Relaxed structures from a DFT study of interstitial Li at the In core of the perfect 60° dislocation in InP (F-43m)

They can include metastable forms and reference structures, such as a clean host or a free molecule. Learned potentials proposed many of the starting structures, and made any amorphous part.

The defect in the dipole's cell (In288LiP288, charge -3), relaxed in r2SCAN:
577
Lattice="19.6787 -20.5315 -0.9592 23.5939 20.5315 0.4259 0 0 16.707" pbc="T T T"
P 25.721 -0.465 -0.322
P 23.92 -3.838 -0.059
In 19.043 -2.973 -0.063
In 26.338 -2.985 -0.056
P 16.703 -3.883 0.041
P 21.705 -7.251 0.125
P 29.087 -7.17 0.137
In 24.113 -6.398 0.092
P 31.57 -3.537 0.087
P 21.507 -17.526 0.206
In 23.965 -16.651 0.2
P 24.132 -14.083 0.223
In 26.581 -13.247 0.229
P 26.639 -10.66 0.192
In 21.771 -9.811 0.199
In 29.075 -9.781 0.217
In 16.9 -6.42 0.208
In 31.514 -6.184 0.192
P 11.423 -0.634 0.241
In 16.781 -16.683 0.26
P 16.938 -14.126 0.334
In 19.332 -13.24 0.26
P 19.371 -10.683 0.26
In 14.612 -9.856 0.396
P 14.544 -7.325 0.408
In 34.194 -2.848 0.399
P 12.234 -10.725 0.533
In 12.06 -3.085 0.453
In 9.823 -6.617 0.641
P 42.15 -0.461 0.568
P 34.927 -0.352 0.572
In 37.409 0.438 0.565
P 7.408 -7.331 0.768
P 9.801 -4.129 0.799
P 37.98 2.957 0.757
In 5.358 -2.926 0.928
In 33.442 4.028 0.895
In 35.841 7.285 0.883
P 33.427 6.544 1.001
P 6.049 -0.443 1.138
In 1.321 0.472 1.098
P 31.077 3.136 1.083
In 31.013 10.684 1.112
In 8.577 0.391 1.161
P 9.212 2.904 1.193
In 28.64 7.376 1.225
P 28.609 9.898 1.231
In 11.795 3.616 1.282
P 11.771 6.263 1.259
P 26.294 6.443 1.329
In 14.185 7.222 1.326
P 14.204 9.837 1.26
P 21.481 9.818 1.348
In 16.639 10.686 1.326
In 23.876 10.702 1.318
P 16.723 13.268 1.319
P 23.949 13.258 1.347
In 26.34 14.162 1.303
In 26.423 3.898 1.398
P 19.11 6.393 1.392
In 21.511 7.257 1.384
In 19.168 14.105 1.362
P 19.408 16.664 1.422
P 26.547 16.709 1.392
In 21.859 17.553 1.429
P 14.917 -0.556 1.475
P 16.854 2.957 1.454
P 24.088 2.968 1.496
In 19.259 3.828 1.488
In 17.257 0.408 1.641
P 22.148 -0.457 1.737
P 29.312 -0.396 1.742
In 24.513 0.435 1.742
P 20.271 -3.846 2.044
In 22.655 -2.984 2.006
P 27.669 -3.786 2.07
In 15.495 -3.004 2.112
In 30.123 -2.881 2.124
P 25.369 -7.234 2.193
In 20.482 -6.397 2.207
In 27.795 -6.362 2.209
In 31.436 0.826 2.184
P 17.92 -17.565 2.34
In 20.339 -16.657 2.299
P 20.514 -14.097 2.342
In 22.933 -13.227 2.311
P 22.984 -10.661 2.289
P 30.274 -10.71 2.319
In 25.409 -9.808 2.273
P 18.102 -7.275 2.296
P 32.725 -7.144 2.304
In 15.793 -13.238 2.434
In 18.181 -9.822 2.353
In 35.199 -6.369 2.443
P 15.799 -10.698 2.473
In 13.355 -6.486 2.51
P 13.218 -3.965 2.519
P 35.4 -3.794 2.482
In 11.041 -9.92 2.639
In 37.909 -2.984 2.553
P 38.559 -0.472 2.641
P 11.009 -7.411 2.711
In 41.009 0.433 2.652
In 34.122 0.681 2.783
In 6.284 -6.437 2.875
In 8.775 -3.171 2.917
In 36.931 3.915 2.862
P 6.374 -3.903 2.998
P 34.534 3.177 3
P 37.001 6.446 2.962
In 32.254 7.353 3.109
P 2.463 -0.422 3.176
In 4.926 0.471 3.219
P 5.474 3.002 3.246
In 29.912 4.007 3.216
P 32.211 9.871 3.18
P 9.527 -0.732 3.283
In 7.987 3.804 3.276
P 8.102 6.39 3.281
P 29.866 6.526 3.268
In 10.568 7.202 3.334
In 27.436 10.739 3.332
In 13.003 10.766 3.333
In 13.556 0.265 3.439
P 13.137 2.844 3.394
P 15.447 6.373 3.432
In 25.101 7.292 3.423
P 17.858 9.815 3.419
P 25.059 9.843 3.402
In 20.275 10.673 3.436
P 20.362 13.237 3.447
P 27.477 13.275 3.381
In 22.776 14.122 3.442
P 27.625 3.009 3.479
In 15.552 3.787 3.51
P 22.725 6.402 3.478
In 17.868 7.24 3.47
P 23.016 16.677 3.509
In 25.432 17.599 3.49
P 20.509 2.971 3.596
In 22.888 3.847 3.574
P 18.533 -0.455 3.771
In 20.906 0.428 3.791
In 28.078 0.496 3.813
P 25.752 -0.465 3.857
P 23.92 -3.84 4.118
In 19.044 -2.972 4.114
In 26.337 -2.988 4.128
P 16.703 -3.881 4.218
P 21.704 -7.251 4.302
P 29.087 -7.175 4.316
In 24.112 -6.4 4.27
P 31.577 -3.551 4.274
P 21.511 -17.523 4.379
In 16.792 -16.679 4.441
In 23.968 -16.65 4.375
P 24.133 -14.083 4.399
In 19.336 -13.238 4.438
In 26.581 -13.248 4.405
P 19.371 -10.682 4.437
P 26.638 -10.662 4.369
In 21.771 -9.811 4.377
In 29.075 -9.786 4.395
In 16.9 -6.419 4.385
In 31.518 -6.201 4.373
P 11.421 -0.636 4.419
P 16.942 -14.123 4.512
In 14.612 -9.853 4.574
P 14.545 -7.323 4.585
In 12.059 -3.088 4.629
In 34.212 -2.888 4.571
P 12.235 -10.721 4.712
P 42.17 -0.461 4.72
In 9.821 -6.621 4.818
P 35.064 -0.422 4.823
In 37.519 0.434 4.765
P 7.407 -7.337 4.943
P 37.989 2.966 4.943
P 9.8 -4.133 4.976
In 5.357 -2.925 5.105
In 33.423 4.042 5.13
In 35.843 7.291 5.068
P 33.428 6.556 5.188
P 6.043 -0.442 5.315
In 8.572 0.391 5.338
In 1.335 0.474 5.263
P 31.072 3.154 5.312
In 31.011 10.676 5.285
P 9.21 2.903 5.37
P 11.769 6.262 5.435
In 28.661 7.332 5.374
P 14.203 9.834 5.437
P 28.615 9.863 5.394
In 11.793 3.616 5.459
P 26.304 6.424 5.499
In 14.183 7.22 5.503
P 21.479 9.819 5.526
In 16.639 10.68 5.501
In 23.875 10.703 5.496
P 16.725 13.26 5.492
P 23.947 13.26 5.525
In 19.167 14.103 5.536
In 26.338 14.164 5.479
P 16.854 2.958 5.631
In 26.453 3.876 5.576
P 19.109 6.394 5.569
In 21.511 7.258 5.562
P 19.412 16.663 5.593
P 26.545 16.711 5.57
In 21.863 17.555 5.604
P 14.918 -0.555 5.651
P 24.105 2.965 5.668
In 19.259 3.829 5.666
In 17.258 0.409 5.817
P 22.152 -0.457 5.91
P 29.324 -0.408 5.94
In 24.521 0.43 5.911
P 20.271 -3.846 6.221
In 22.655 -2.985 6.184
In 31.471 0.804 6.248
P 27.668 -3.791 6.251
In 15.496 -3.003 6.289
In 30.123 -2.887 6.31
P 25.368 -7.236 6.37
In 20.481 -6.396 6.384
In 27.794 -6.365 6.389
P 17.936 -17.558 6.518
In 20.351 -16.653 6.476
P 20.519 -14.094 6.52
In 22.937 -13.226 6.488
P 22.985 -10.66 6.467
P 30.273 -10.713 6.498
In 18.181 -9.822 6.53
In 25.409 -9.809 6.451
P 18.102 -7.275 6.473
P 32.725 -7.151 6.488
In 15.793 -13.239 6.612
In 35.201 -6.388 6.619
P 15.799 -10.699 6.65
In 13.356 -6.484 6.687
P 13.218 -3.964 6.696
P 35.41 -3.818 6.659
In 37.919 -2.998 6.731
In 11.041 -9.917 6.818
P 38.661 -0.503 6.812
In 41.079 0.435 6.823
P 11.01 -7.408 6.888
In 6.283 -6.439 7.049
In 34.125 0.657 6.962
In 8.775 -3.172 7.093
In 36.924 3.912 7.052
P 37.002 6.443 7.142
P 6.373 -3.904 7.173
P 34.533 3.159 7.204
In 32.245 7.364 7.295
P 2.454 -0.417 7.357
In 4.92 0.471 7.397
P 5.473 3.002 7.423
In 29.931 4.021 7.446
P 32.211 9.88 7.359
P 9.526 -0.731 7.458
In 7.986 3.802 7.454
P 8.101 6.388 7.459
P 29.859 6.54 7.453
In 10.567 7.199 7.511
In 27.441 10.727 7.491
In 13.002 10.761 7.513
P 27.479 13.267 7.55
In 13.556 0.266 7.615
P 13.137 2.845 7.571
P 15.446 6.375 7.61
In 17.867 7.241 7.647
In 25.11 7.283 7.592
P 17.856 9.816 7.598
P 25.063 9.836 7.573
In 20.274 10.676 7.614
P 20.359 13.241 7.625
In 22.773 14.126 7.619
P 27.642 3 7.662
In 15.551 3.788 7.687
In 22.898 3.843 7.746
P 22.73 6.4 7.651
P 23.013 16.682 7.688
In 25.43 17.603 7.668
P 20.515 2.972 7.77
P 18.536 -0.454 7.947
P 25.746 -0.466 8.029
In 20.91 0.428 7.965
In 28.082 0.479 8.008
P 23.92 -3.841 8.295
In 19.045 -2.971 8.29
In 26.337 -2.985 8.309
In 24.112 -6.4 8.447
P 16.704 -3.881 8.395
P 26.638 -10.663 8.547
P 21.704 -7.252 8.479
P 29.085 -7.176 8.495
P 31.578 -3.548 8.455
P 21.513 -17.524 8.56
In 16.801 -16.676 8.619
In 23.969 -16.651 8.555
P 24.133 -14.084 8.577
In 19.339 -13.237 8.615
In 26.581 -13.248 8.583
P 19.372 -10.681 8.614
In 21.772 -9.811 8.554
In 29.075 -9.786 8.573
In 16.901 -6.418 8.562
In 31.515 -6.196 8.554
P 11.42 -0.634 8.594
P 16.946 -14.121 8.689
In 34.218 -2.899 8.74
In 14.613 -9.853 8.751
P 14.546 -7.323 8.762
In 12.06 -3.085 8.806
P 12.236 -10.721 8.89
P 35.202 -0.48 8.916
P 42.166 -0.458 8.926
In 37.609 0.425 8.91
In 9.822 -6.617 8.995
P 7.407 -7.331 9.12
P 38.005 2.963 9.118
P 9.801 -4.13 9.152
In 35.84 7.291 9.248
In 5.356 -2.925 9.28
In 33.393 4.047 9.319
P 33.425 6.562 9.367
P 6.04 -0.442 9.492
In 8.57 0.391 9.514
In 1.333 0.474 9.454
P 9.209 2.904 9.547
In 28.652 7.354 9.548
In 31.009 10.684 9.463
P 31.044 3.183 9.554
In 11.793 3.616 9.636
P 11.769 6.262 9.614
P 14.202 9.836 9.618
P 28.611 9.881 9.569
In 26.34 14.161 9.649
In 26.462 3.872 9.75
P 19.111 6.395 9.744
P 26.304 6.423 9.674
In 14.183 7.222 9.682
In 21.514 7.257 9.734
P 21.481 9.82 9.7
In 16.639 10.682 9.682
In 23.878 10.702 9.666
P 16.722 13.262 9.678
P 23.947 13.259 9.698
In 19.166 14.103 9.718
P 26.545 16.71 9.744
P 14.919 -0.553 9.827
P 16.856 2.959 9.806
P 24.109 2.967 9.845
In 19.261 3.829 9.838
P 19.412 16.663 9.78
In 21.862 17.558 9.785
In 17.259 0.41 9.992
P 22.153 -0.457 10.086
P 29.298 -0.398 10.134
In 24.522 0.43 10.085
In 31.55 0.707 10.086
P 20.271 -3.847 10.398
P 27.667 -3.792 10.429
In 22.655 -2.984 10.359
P 25.366 -7.237 10.547
In 15.496 -3.002 10.465
In 30.116 -2.856 10.48
P 22.984 -10.661 10.644
In 25.409 -9.809 10.628
P 18.102 -7.277 10.65
In 20.481 -6.397 10.561
In 27.791 -6.362 10.566
P 17.934 -17.563 10.698
In 20.348 -16.656 10.656
P 20.518 -14.096 10.698
In 22.935 -13.227 10.666
P 30.274 -10.71 10.676
In 18.179 -9.825 10.707
P 32.722 -7.141 10.67
In 15.789 -13.246 10.788
P 15.798 -10.704 10.827
In 35.197 -6.375 10.804
P 35.401 -3.805 10.849
In 13.357 -6.481 10.864
P 13.219 -3.961 10.873
In 37.909 -2.986 10.909
In 11.043 -9.912 10.994
P 38.615 -0.487 11.036
In 41.044 0.432 11.026
In 34.169 0.61 10.974
P 11.012 -7.404 11.065
In 6.283 -6.435 11.226
In 36.906 3.891 11.223
P 6.374 -3.901 11.35
In 8.775 -3.169 11.269
P 37 6.427 11.314
P 34.517 3.124 11.364
P 2.455 -0.421 11.542
In 32.238 7.373 11.468
P 32.213 9.889 11.536
P 9.527 -0.729 11.634
In 4.92 0.47 11.578
P 5.474 3.001 11.602
In 7.986 3.803 11.631
In 29.917 4.07 11.649
P 8.101 6.389 11.637
P 29.843 6.586 11.637
P 13.138 2.846 11.747
In 10.568 7.202 11.689
P 25.062 9.84 11.748
In 27.437 10.739 11.666
In 13.001 10.769 11.692
P 27.477 13.276 11.726
In 13.558 0.267 11.791
P 27.639 3.011 11.849
P 15.448 6.375 11.786
P 22.729 6.402 11.826
In 17.869 7.241 11.823
In 25.108 7.289 11.761
P 17.858 9.817 11.777
In 20.277 10.675 11.79
P 20.361 13.24 11.804
In 22.775 14.125 11.795
In 25.431 17.599 11.845
P 20.511 2.972 11.945
In 15.553 3.788 11.863
In 22.892 3.845 11.915
P 23.013 16.68 11.867
P 18.534 -0.455 12.123
In 20.907 0.428 12.138
P 25.738 -0.459 12.21
In 28.077 0.486 12.206
P 23.92 -3.84 12.472
In 19.044 -2.972 12.466
In 26.335 -2.976 12.482
In 24.112 -6.398 12.624
P 16.703 -3.881 12.572
P 31.573 -3.52 12.631
P 21.511 -17.526 12.739
In 23.967 -16.651 12.733
P 26.639 -10.66 12.724
In 21.771 -9.812 12.731
P 21.704 -7.252 12.656
P 29.088 -7.168 12.671
In 16.901 -6.419 12.738
In 31.513 -6.17 12.732
In 16.786 -16.684 12.792
P 24.134 -14.083 12.754
In 19.334 -13.24 12.791
In 26.582 -13.246 12.76
P 19.37 -10.683 12.791
In 29.076 -9.779 12.75
P 11.421 -0.632 12.77
P 16.94 -14.128 12.865
In 14.614 -9.853 12.927
P 14.546 -7.323 12.938
In 34.214 -2.838 12.917
In 12.06 -3.083 12.983
P 12.237 -10.721 13.064
P 42.156 -0.461 13.114
In 37.464 0.421 13.117
In 9.824 -6.614 13.171
P 35.012 -0.376 13.154
In 31.585 0.644 13.189
P 7.408 -7.326 13.297
P 9.802 -4.127 13.329
P 37.991 2.949 13.291
In 35.844 7.29 13.416
In 5.357 -2.925 13.458
In 33.412 4.042 13.496
P 33.43 6.558 13.53
In 1.325 0.472 13.635
In 31.012 10.69 13.639
P 6.044 -0.442 13.67
In 8.574 0.391 13.692
P 9.211 2.904 13.724
P 31.049 3.191 13.724
In 28.637 7.389 13.723
In 11.794 3.616 13.813
P 11.771 6.263 13.79
P 14.204 9.837 13.793
P 28.606 9.909 13.753
In 23.879 10.702 13.843
In 26.341 14.161 13.829
In 26.432 3.89 13.905
P 19.111 6.394 13.921
P 26.296 6.44 13.854
In 14.185 7.222 13.858
In 21.514 7.257 13.911
P 21.483 9.819 13.877
In 16.639 10.686 13.86
P 16.723 13.267 13.857
P 23.949 13.258 13.875
In 19.166 14.106 13.895
P 26.547 16.709 13.922
P 14.919 -0.553 14.004
P 16.856 2.959 13.983
P 24.091 2.969 14.023
In 19.261 3.829 14.015
P 19.405 16.666 13.957
In 21.857 17.555 13.963
In 17.259 0.409 14.17
P 22.141 -0.46 14.265
P 29.403 -0.285 14.333
In 24.504 0.432 14.254
In 22.653 -2.986 14.534
P 20.269 -3.848 14.575
P 27.683 -3.764 14.599
In 15.497 -3.002 14.642
P 25.375 -7.227 14.723
In 20.48 -6.399 14.738
In 27.8 -6.341 14.739
In 30.12 -2.783 14.652
In 20.34 -16.657 14.831
In 22.934 -13.225 14.842
P 22.987 -10.658 14.82
In 25.412 -9.802 14.804
P 18.101 -7.278 14.827
P 32.725 -7.14 14.837
P 17.923 -17.566 14.873
P 20.516 -14.097 14.874
P 30.275 -10.709 14.851
In 18.177 -9.826 14.884
In 15.784 -13.248 14.963
P 15.796 -10.705 15.003
In 13.359 -6.481 15.04
In 35.196 -6.358 14.978
P 13.219 -3.961 15.049
P 35.386 -3.785 15.023
In 37.898 -2.987 15.088
In 11.047 -9.91 15.169
P 11.013 -7.402 15.241
P 38.566 -0.481 15.207
In 41.009 0.432 15.2
In 33.698 0.616 15.224
In 6.284 -6.436 15.405
In 8.776 -3.17 15.447
In 36.896 3.888 15.386
P 6.375 -3.902 15.528
P 34.527 3.07 15.52
P 36.994 6.425 15.488
In 32.266 7.378 15.637
P 2.457 -0.422 15.718
P 32.216 9.892 15.711
P 9.529 -0.73 15.811
In 4.922 0.47 15.754
Li 30.897 1.414 15.752
P 5.474 3.001 15.779
In 7.987 3.803 15.808
In 29.861 4.153 15.762
P 8.102 6.39 15.813
P 29.849 6.639 15.816
P 13.139 2.846 15.924
In 10.568 7.202 15.865
In 25.102 7.293 15.944
P 25.06 9.843 15.929
In 27.435 10.741 15.858
In 13.003 10.77 15.865
P 27.478 13.277 15.909
In 13.558 0.266 15.968
P 27.613 3.051 16.021
In 15.553 3.788 16.04
P 15.448 6.374 15.962
P 22.726 6.403 16.006
In 17.869 7.241 16
P 17.859 9.816 15.953
In 20.277 10.675 15.966
P 20.362 13.239 15.979
In 22.776 14.122 15.972
P 23.015 16.677 16.042
In 25.432 17.597 16.022
P 20.507 2.971 16.125
In 22.886 3.847 16.097
P 18.532 -0.456 16.302
In 20.905 0.428 16.321
In 28.022 0.52 16.325
